Simulation summary

Crystal; Symmetry; Case; Functional; Remark; Result
monoclinic PdAuCu2In4Sn8; C2/m, No. 12; -; r2SCAN; -; "volumetric mass density 7.791 g/cm^3; average nearest-neighbor distance ⟨dNN⟩ 2.745 Å; unit cell dimension a 11.52 Å; lattice constant b 8.604 Å; cell length c 9.626 Å; ∠(a, c) of the conventional cell 124.7 °"
rhombohedral tristrontium dibismuthide(0001) surface; R-3c, No. 167; thickness t = 10.8 Å; HSE06; -; CBM depth below vacuum 1.8 eV
In5GaSb6; P1; neutral Ga-on-Sb antisite (site 1 of 3), 36-atom cell, from the pure elements; PBEsol; doubtful; formation energy 1.1 eV
trigonal CoNiCu6; P3m1, No. 156; -; PBEsol; -; formation enthalpy 0.1 eV/atom
orthorhombic ZrTi2N4; Cmcm, No. 63; -; PBEsol; -; DOS within ~0.4 eV of EF 0.103 states/eV per atom
Cs4Fe2O5; C2/c; -; PBEsol; not the ground state; maximum local spin moment 3.538 Bohr magnetons
monoclinic Co3PtCu4; P2/m, No. 10; neutral Cu on the Pt site, supercell of 32 atoms; r2SCAN+rVV10; -; "DOS within ~0.4 eV of EF 0.631 states/eV per atom; degree of spin polarisation around EF -55.96 %; total magnetic moment per cell 23.23 Bohr magnetons; maximum local spin moment 2.004 Bohr magnetons"
hexagonal tungsten disilicide; -; Cd substituting for Si, 1-in-18 replacement; PBEsol; -; substitution energy 2.1 eV
monoclinic Li2AlGaSe4; C2, No. 5; -; LDA; -; computed band-gap energy 2.4 eV
AgZn2Ga; P4/mmm; (110) surface, 7.2 Å film; r2SCAN; -; specific surface energy 0.5 J/m²
rock-salt indium(III) phosphide; -; Au substituting for In, 1-in-27 replacement; HSE06; doubtful; DOS within ~0.4 eV of EF 0.327 states/eV per atom
orthorhombic FrNa2P; Pmmn, No. 59; -; PBEsol; -; "GH 8.37 GPa; E_VRH 21.46 GPa; Poisson's ratio (Hill) 0.281; longitudinal sound velocity vl (polycrystalline) 2.647 km/s; polycrystalline transverse sound velocity 1.460 km/s; Debye temperature ΘD from the average sound velocity 153.1 K"
tetragonal HoCoIn5; P4/mmm, No. 123; -; TASK; -; "DOS within ~0.4 eV of EF 0.502 states/eV per atom; degree of spin polarisation around EF -35.84 %; maximum local spin moment 3.623 Bohr magnetons"
Mg6TiO8; Fm-3m; Na substituting for Mg, 1 in 24; MS-B86bl; doubtful: it includes the strain energy of another functional's geometry; substitution energy 4.4 eV
rhombohedral magnesium cyanamide; R-3m, No. 166; Mo substituting for Mg, 1-in-13 replacement; r2SCAN; -; total magnetic moment per cell 2 Bohr magnetons
monoclinic Y5Ir3; Cc, No. 9; Lu substituting for Y (5-fold site), 1-in-20 replacement; SOGGA11; doubtful: it includes the strain energy of another functional's geometry; substitution energy -0.1 eV
trigonal Ti6AuAs2; P31m, No. 157; neutral interstitial C atom, supercell of 27 atoms; HSE06; -; DOS within ~0.4 eV of EF 0.440 states/eV per atom
willemite-II silicon nitride; -; neutral Si vacancy defect, supercell of 28 atoms; WC; -; "total magnetic moment per cell 4 Bohr magnetons; maximum local spin moment 0.585 Bohr magnetons"
γ-Nb4N3; -; Cd substituting for Nb (5-fold site), 1-in-20 replacement; r2SCAN; -; substitution energy 3.1 eV
cubic PdRh2Se4; Fd-3m, No. 227; -; HSE06; -; formation enthalpy -0.6 eV/atom
BaPdP; -; (11-20) film, about 8 Å thick (on the ordered crystal's own axes), with Ca for the outermost Ba; HISS; -; CBM depth below vacuum 3.8 eV
monoclinic PbGeI4; C2/m, No. 12; sheet, 2L; HSE06; -; CBM depth below vacuum 3.7 eV
tetragonal Mg5LaY2; I4/mmm, No. 139; neutral Y vacancy defect, relative to the pure elements, supercell of 40 atoms; PBEsol; -; formation energy 1.4 eV
monoclinic HfNb5C4(100) surface; C2/m, No. 12; thickness t = 6.6 Å; r2SCAN; -; specific surface energy 2.3 J/m²
tetragonal CaZn3Al; I4mm, No. 107; -; PET-MAD-S 1.6 (machine-learned potential); -; "GH 25.36 GPa; E_VRH 66.76 GPa; c11 110.9 GPa; c12 17.43 GPa; c13 51.63 GPa; c33 81.82 GPa"
rhombohedral MgAg4Al2; R-3m, No. 166; Sn substituting for Mg, 1-in-4 replacement; r2SCAN+SOC; doubtful: it includes the strain energy of another functional's geometry; substitution energy 1.5 eV
monoclinic CuAlSSe(010) surface; Cc, No. 9; thickness t = 7.6 Å; HISS; -; CBM depth below vacuum 3.3 eV
orthorhombic CaAuIn(100) surface; Pnma, No. 62; thickness t = 7.3 Å; v2-sregTM; -; WF 2.9 eV
monoclinic Cd3Zn3S4Te2; Cm, No. 8; neutral Te vacancy defect (next to 1 Cd and 3 Zn), relative to the pure elements, supercell of 36 atoms; HSE06; -; formation energy 2.2 eV
LaAg; Pnma; -; PBEsol; -; DOS within ~0.4 eV of EF 0.997 states/eV per atom
InHBr; C2/m; (010) surface, 13.1 Å film; optB88-vdW; doubtful: it includes the strain energy of another functional's geometry; specific surface energy 0.2 J/m²
Ba5Zn3Cd3; P-6m2; -; HSEsol+SOC; -; computed band-gap energy 0.0 eV